{"compound": "LiZn2Ga5P8H4", "space_group": "I-4m2, no. 119", "method": "r2SCANh", "formation enthalpy [eV per atom]": -0.38}